First-principles data

RPBE//rev-vdW-DF2 predicts that the reaction SiH3CH3* → CH3* + SiH3* on Si-terminated TaSi2(10-12) precovered with 15.7 F per nm² (1.53 nm² cell) (remark: the surface itself rearranges; the layer rearranges into a lower form than its reference; the layer has a lower arrangement that the search missed; the barrier may be too high, as the path starts above the reactants' lowest state; counts from the reactant's rearranged layer; the top may be too high, as its layer is in a higher form than the reactant's; the search may have missed a lower arrangement of the layer; may include a further rebuilding of the surface; the reactant is unbound in this method, so this means little) has an activation barrier relative to the adsorbed reactant of 1.85 eV.